| Crystal | Symmetry | Case | Functional | Remark | Result |
|---|---|---|---|---|---|
| atomic fluorine incorporated interstitially just below the Al-terminated (100) facet of NiAl | - | weakest-bound F at 10.6 atoms/nm² (7/cell), most stable subsurface site at depth ≤ 2.15 Å, others still adsorbed | BEEF-vdW on rescaled rev-vdW-DF2 geometries | the same calculation in rev-vdW-DF2 missed its lab check on pure metals; reference state: metastable, as a structure with a displaced host atom lies lower | energy relative to adsorbed F 1.85 eV |
| Mo | Im-3m | randomly placed Ag atoms on Mo sites, 12.0 per 100 lattice sites | PBEsol | - | closest Ag···Ag contact 2.66 Å; minimum Ag–Mo nearest-neighbor distance 2.70 Å; closest Mo···Mo contact 2.48 Å |
| Li-for-Al substitution at the (10-10) 180° domain wall of wurtzite-structure AlN | - | zigzag IDB*, defect charge -2 e, 1 defect/185 Å² of domain wall, wall constrained to stay flat while moving | r²SCAN on r²SCAN+rVV10 geometries | not checked against measurements; uncorrected for its images' field, which can attract the wall | E_b (wall step through the defect, easier direction) 4.718 eV; barrier to the wall stepping through the defect in the less favourable direction 5.174 eV; overall migration barrier of the domain wall past the defect in the easier direction 6.275 eV; maximum cumulative energy rise as the domain wall passes the defect, harder direction 6.276 eV |
| amorphous Ga-Zn-O with Ga:Zn = 2:1 | - | Zn atom (bonded to 4 O; 3.29 Å from the defect) at interstitial H (charge -1; as H on metal; nearest metals Ga at 1.5 Å, Ga at 3.3 Å, Zn at 3.3 Å, Ga at 3.3 Å and Ga at 3.4 Å) | r²SCAN | such values missed their lab check; a learned potential made the glass; usually not the lowest form at this charge; includes a lasting rearrangement of the glass | C_Q (e²qQ/h) of ⁶⁷Zn 28.1 MHz; η_Q 0.63 |
| cubic indium(III) phosphide | F-43m, cubic | (Mg_In–N_P) defect complex, charge -1, C3v symmetry, local vibrational mode: the 3rd highest of 4, in a phonon gap | r²SCAN | - | kinetic energy distribution (KED) fraction for the 2nd most contributing of 3 In atoms located 2.23 Å from the defect N 0.04; KE(In)/KE(mode) for In at 2.23 Å from defect N (3rd highest ratio of 3 such atoms) 0.04; vibration angle of the defect's Mg atom from a ⟨111⟩ direction 5 ° |
| slab of Si(111) whose top-layer atoms are each capped with one Cl | - | etch step (*Si)3SiCl + NH3(g) → (*Si)3Si(NH2) + HCl(g) (NH3 replacing Cl), simulation box with 1.15 nm² in-plane area | RPBE//r²SCAN+rVV10 | r2SCAN+rVV10 missed its lab check on barriers | ΔE‡ relative to the adsorbed reactants 1.54 eV; TS energy relative to isolated reactants 1.58 eV; reverse activation barrier with respect to the adsorbed final state 1.20 eV; overall energy barrier (largest increase from any state to a subsequent one, including desorption) 1.58 eV |
| zincblende gallium(III) arsenide | F-43m, cubic | Mn_Ga, charge state 0, S = 2, approximately C_3v symmetry | r²SCAN on HSE06 geometries | - | total spin population on the As atoms -0.54 electrons; total spin population on the Ga atoms 0.11 electrons; total spin population on the Mn atoms 4.43 electrons |
| Be on Ru's site in amorphous Ru72B28 | - | mean over sites | RPBE on r²SCAN geometries | the same calculation in r2SCAN missed its lab check; a learned potential made the glass; sites were chosen for an easy hop of the host's atom | difference in vacancy-mediated diffusion activation energy from Ru self-diffusion, taken as barrier difference less vacancy binding energy -0.03 eV |
| bare m-HfO2(001) surface | - | Zr atom (bonded to 4 Cl, and to 2 O of the surface) of intact adsorbed ZrCl4, adsorption density 0.95 nm⁻² | HSE06 ΔSCF on r²SCAN+rVV10 geometries | its lab check passed, but had no case like this; the surface is metastable, as it has a lower form; partly dissociated, with a bond stretched by over 18%; its calibration, in a metal, may not carry over; a bond of the surface opens; less sure for a transition metal in a compound | E_B(Zr 3d5/2) (adsorbate-free surface E_vac = 0, calibrated to one experimental line) 187.62 eV |
| Se-substituted GaAlAs2 (P-4m2, 6.25% of the As sublattice, dopant concentration 1.4×10²¹ cm⁻³) | - | periodically doped ordered alloy, neutral impurities, r2SCAN cell parameters from before doping, excluding SOC | LAK on r²SCAN geometries | not checked against measurements | Γ-valley energy relative to the conduction band minimum in the undoped host 0.142 eV; Δ(E_Γ − E_c) of the Γ conduction valley on doping -0.071 eV; energy of the electron valley a fraction 0.94 from Γ toward M, referenced to the CBM, undoped host 0.247 eV; change upon doping in the energy offset from the CBM of the conduction valley at fractional position 0.94 on the path from Γ to M 0.040 eV |
| HZO (HfZrO4) | Pc, monoclinic | (Ga_Hf–La_Zr) defect complex, polar orthorhombic phase, Hf and Zr in alternate (001) planes, charge -1, spin 1/2, about C1 symmetry, nucleus: Zr with 7 O at 2.05 to 2.30 Å, 2.15 Å from the atom with the most spin | r²SCAN on HSE06 geometries | this charge is never the stable one | ⁹¹Zr quadrupole coupling constant C_Q 35.9 MHz; spin density integrated over the atom's Voronoi cell -0.017 electrons |
| InP (F-43m) with a substitutional lead concentration of 1.2×10²¹ cm⁻³ (6.25% of the indium sublattice) | - | neutral dopant in a periodic supercell, lattice parameters fixed at undoped r2SCAN+rVV10 values, -43m site symmetry | r²SCAN | not checked against measurements | average Pb nearest-neighbor distance 2.696 Å; deviation of the lead position from the ideal site 0.00 Å; total magnetization per dopant atom 0.92 μB; average distance from the original host atom to its nearest neighbors before substitution 2.549 Å |
| TiSi2O6 with an amorphous structure | - | one Cl2 molecule, energetically preferred site in one glass model, centered 2.98 Å from the nearest atom of the unperturbed network, closest approach Cl–O at 3.22 Å | r²SCAN+rVV10 | not checked against measurements; a learned potential made the glass; bonds of the glass change; for the intact gas, which may also react with the glass | insertion energy (from the gas phase, negative when bound) -0.57 eV; E_sol(with ZPE) − E_sol(without ZPE) 0.02 eV |
| RuAl(110), terrace coverage 4.0 F/nm² | - | etch step *RuF2 + *F → RuF3(g) (the Ru is an adatom, and takes F from the terrace), periodic surface cell, 1.00 nm² in area | RPBE//r²SCAN+rVV10 | not checked against measurements; a structure isn't fully relaxed; its electronic state is in doubt; r2SCAN+rVV10's magnetism here may be an artefact; the open-shell product is less sure | net reaction energy after product desorption 3.74 eV; product desorption energy 2.96 eV; energy to desorb the gaseous product from its lowest-energy adsorbed form found 3.83 eV |
| Aurivillius-phase SrBi2Ta2O9 | Cmc21 | Ru on Bi's site | r²SCAN | - | Ru–O nearest-neighbour bond length for charge +5 1.68 Å; Ru off-site displacement, q = +5 0.65 Å; Ru–O nearest-neighbour bond length for charge +4 1.67 Å; Ru off-site displacement, q = +4 0.63 Å; Ru–O nearest-neighbour bond length for charge +2 1.82 Å; Ru off-site displacement, q = +2 0.53 Å |
| a Ge dangling bond (backed by three Ge) with added Cl near the interface of SiO2 on Ge(001) | - | 1.0 Å into the Ge from interface 2 | r²SCAN | one site in one model; the site was built around H, so may be tight; a lower structure may be missing; not checked against measurements | chlorine binding energy (positive when bound, relative to the free atom) for a charge-conserving reaction at q = 0 3.21 eV; energy required to remove Cl as a free atom with E_F at the top of the Ge valence band 2.95 eV; E_bind (isolated Cl atom reference, E_F = E_V + E_g/2 of Ge, > 0 if bound) 2.82 eV; Cl detachment energy to a free atom (electron chemical potential at the Ge conduction band bottom, positive if bound) 2.69 eV |
| Pbcn ZrO2 (100) slab in vacuum (6 cation layers) | - | H2O adsorbed on both surfaces at 2 per 29 Å² each, indexed to lattice parameters 5.0, 5.6 and 5.2 Å | one-shot HSE06 on r²SCAN+rVV10 orbitals and geometries | not checked against measurements; the Pbcn crystal isn't quite a minimum; the bare film is only metastable; sensitive to the arrangement of H | ionization potential change ΔI compared with the bare slab (bulk valence band top to vacuum level, both faces averaged) -1.66 eV |
| α-cristobalite SiO2 (101) with a trimethylsiloxy grafting density of 2.4 nm⁻² and a surface OH density of 2.4 nm⁻² | - | N atom (in a molecule with no bond to the surface; bonded to C and N; accepting an H bond from O) of intact adsorbed 1,2,4-triazole, adsorption density 0.61 nm⁻² | PBEsol ΔSCF on r²SCAN+rVV10 geometries | its lab check passed, but had no case like this; one of several forms of this termination | E_B(N 1s) (adsorbate-free surface E_vac = 0, calibrated to one experimental line) 404.98 eV |
| amorphous Ga-Zn-O with Ga:Zn = 1:1 | - | O atom (bonded to 3 Ga; 3.56 Å from the defect) at an O vacancy holding one H (charge -1; as H on metal; the missing O was bonded to 2 Ga and 1 Zn; nearest metals Zn at 1.7 Å, Ga at 1.7 Å, Ga at 2.1 Å, Zn at 3.4 Å and Ga at 3.5 Å) | r²SCAN | such values missed their lab check; a learned potential made the glass; metals trap two of the electrons | electric quadrupole coupling constant C_Q of the O-17 nucleus 4.54 MHz; η_Q 0.29 |
| zincblende cadmium telluride | - | (Vac_Te–Vac_Te) defect complex, ground-state structure at each charge state q | HSE06 | not checked against measurements | formation energy relative to the unstrained crystal at -1.5% hydrostatic volume strain, charge +2, Fermi energy at the valence band edge 88 meV; formation energy relative to the unstrained crystal at +1.5% hydrostatic volume strain, charge +2, Fermi energy at the valence band edge -112 meV; formation energy shift for q = +2 at E_F = E_V under -2% in-plane biaxial strain on (001), energetically preferred orientation 155 meV; formation energy shift for q = +2 at E_F = E_V under +2% in-plane biaxial strain on (001), energetically preferred orientation 51 meV; formation enthalpy change of the defect in charge state +2 with uniaxial loading along [110] to -1% strain, preferred orientation, Fermi energy at the valence-band edge 90 meV; formation enthalpy change of the defect in charge state +2 with uniaxial loading along [110] to +1% strain, preferred orientation, Fermi energy at the valence-band edge 2 meV |
| MoI4* → MoI3* + I* step on Si-terminated Mo3Si(110) at a CH3 precoverage of 7.4 nm⁻² | - | slab area 1.35 × 10⁻¹⁴ cm² per cell | harmonic transition-state theory on rev-vdW-DF2 | this method missed its lab check on clean surfaces' barriers; the layer has a lower arrangement that the search missed; the layer rearranges into a higher form than its reference, and a lower one may exist; any barrier to entering the layer is left out; only an estimate, as no saddle converged; may be too fast, as any rise to the separated fragments isn't counted | log10 of the reactive sticking coefficient at 300 °C, neglecting site blocking by the layer -7.1 |
| freestanding monolayer h-BN with adsorbed HCOOH | - | adsorbed without dissociation, 0.74/nm² | r²SCAN+rVV10 | - | net Bader charge of the adsorbate -0.03 e; VL shift upon adsorption 0.03 eV |
| amorphous Ga-Zn-O with Ga:Zn = 1:2 | - | O atom (bonded to 1 Ga and 3 Zn; 3.03 Å from the defect) at interstitial H (charge +1; as a hydroxyl; nearest metals Ga at 2.4 Å, Zn at 2.4 Å, Zn at 2.5 Å, Zn at 2.9 Å and Zn at 3.0 Å) | LAK on r²SCAN geometries | such values missed their lab check; a learned potential made the glass; includes a lasting rearrangement of the glass; the sign means little, as η is near 1 | electric quadrupole coupling constant C_Q of the O-17 nucleus -2.37 MHz |
| V atom inserted into amorphous Pd80Si20 | - | seeded in the largest open-volume sites and relaxed, site-averaged | r²SCAN | a learned potential made the glass | q_Bader(V) at the energy minimum 1.25 e; V_B(V), relaxed site 9.7 Å^3; V magnetic moment at the energy minimum 1.60 μB; shortest V–X distance (X = any atom), relaxed geometry 2.44 Å |
| amorphous InGaZnO_x (In/Ga/Zn molar ratio 1/1/4) | - | Zn atom (neighbours O at 1.95, 2.00, 2.00 and 2.13 Å; H at 1.86 Å; nearest metal Zn at 2.95 Å; 1.86 Å from the defect) at interstitial H (charge -1; as H on metal; nearest metals Zn at 1.9 Å, In at 1.9 Å, Zn at 2.2 Å, Zn at 2.5 Å and Zn at 3.2 Å) | HSE06 ΔSCF on r²SCAN geometries | not checked against measurements; a learned potential made the glass; usually not the lowest form at this charge; includes a lasting rearrangement of the glass; without the cell's charged background, about 0.2 eV higher per unit of positive charge | core-electron binding energy shift ΔCEBE of Zn 2p from the Zn mean in the defect-free film -0.27 eV |
| Ge(111):Cl with one Cl on every top-layer Ge atom, plus 9.6 adsorbed Cl per nm² | - | periodic surface cell, 1.25 nm² in area | r²SCAN+rVV10 | a rebuilt layer, which a real surface needn't reach; from a provisional projection | bond-averaged Cl-Ge ICOHP for added Cl atoms with Ge coordination number 1 -6.35 eV; ICOBI_avg (Cl–Ge) for added Cl with 1 Cl–Ge bonds 0.89 |
| Si vacancy near the heterointerface of Si0.5Ge0.5 coherently grown on Si(001) | - | site with 4 bonded Si neighbours, 2.0 Å into Si from interface 1 | HSE06 | one site in one model | shortest Si···Si separation across the vacancy, charge state +1 2.98 Å; peak single-atom spin from Hirshfeld population analysis, on Si, in the +1 charge state 0.41 μB |
| amorphous InGaZnO_x (In/Ga/Zn molar ratio 1/2/1) | - | In atom (neighbours O at 2.05, 2.18, 2.20, 2.21, 2.21 and 2.49 Å; nearest metal Ga at 3.11 Å; 4.61 Å from the defect) at an O vacancy (charge +1; the missing O was bonded to 3 Ga; nearest metals Ga at 1.8 Å, Ga at 1.9 Å, Ga at 2.2 Å, Zn at 2.8 Å and Ga at 3.5 Å) | HSE06 on r²SCAN geometries | not checked against measurements; a learned potential made the glass; this method's Ga and In couplings were 30 to 70% too small in two measured radicals; the isotropic part lacks core polarization; this form is never the stable one in HSE06 | isotropic hyperfine parameter a for In-115 45.7 MHz; smallest-magnitude principal value of the ¹¹⁵In hyperfine tensor 44.8 MHz; principal ¹¹⁵In hyperfine coupling constant of intermediate magnitude 45.2 MHz; ¹¹⁵In A-tensor principal value (largest by absolute value) 47.3 MHz |
| P63mc phase of GaN incorporating 1.2×10²¹ Ti atoms per cm³ in place of 2.78% of its Ga atoms | - | neutral dopant array, unrelaxed cell (undoped r2SCAN lattice), site symmetry m, SOC off | HSE06 on r²SCAN geometries | not checked against measurements; another form is close in energy, and other methods may prefer it | valence-band shift ΔE_v relative to the undoped crystal, aligned at the host cores -0.062 eV; VBM spectral weight 95 %; titanium character of the valence band edge 0.7 %; valence band edge spin splitting (minority minus majority) 0.004 eV; ΔE_C on doping (host-core aligned) 0.053 eV; remaining spectral weight at the bottom of the conduction band 98 % |
| hydroxylated rutile SnO2(110), with 4.7 terminal OH and 4.7 bridging OH per nm² | - | reaction O-H* + TiCl4 → O-TiCl3* + HCl (first ligand exchange), 1.29 nm² cell | transition-state theory on rev-vdW-DF2//r²SCAN+rVV10 | r2SCAN+rVV10 missed its lab check on barriers; sensitive to the slab's thickness; the saddle may be that of another motion | common logarithm of the rate constant in s⁻¹ for going from an intermediate over the barrier at 300 °C 8.5; common logarithm of the rate constant in s⁻¹ for going from an intermediate over the barrier at 400 °C 9.4 |
| the gas-phase ligand exchange Pt(acac)2 + Al(CH3)2Cl → Pt(acac)Cl + Al(acac)(CH3)2 | - | acac: acetylacetonate | r²SCAN-D4//ωB97X-D3(BJ) | not checked against measurements | Δ_rH(298 K) 36.5 kJ mol⁻¹ |
| antimony at the coincidence-lattice interface between the (110) face of Mo and the (001) face of TiN | - | interfacial solute density of one atom per 0.84 nm², 12:10 surface cells in coincidence at 26.2°, TiN side strained by -1.9% and -4.1% | r²SCAN | this method missed its lab check; an idealized interface, with no sites tried inside the TiN; the fracture surfaces are metastable | effect of solute on work of separation, per solute atom, Rice-Wang (positive = cohesion-enhancing, negative = embrittling), TiN-side fracture surface carrying the solute 0.45 eV; areal change in work of separation caused by the solute (negative if embrittling), solute on the TiN fracture surface 0.09 J/m2 |